Simulation summary

Q: What does r2SCAN+rVV10 give for NaCl-type magnesium telluride?
A: The density is 4.85 g/cm³, the energy above the lowest-energy combination of other phases is 36 meV/atom and the E$_{coh}$ per atom is 3.15 eV/atom.
As measured, MgTe (phase not stated) has a cohesive energy of 571 kJ/mol (heats of formation). As measured, MgTe (wurtzite, P63mc) has a density of 3.85 g/cm³.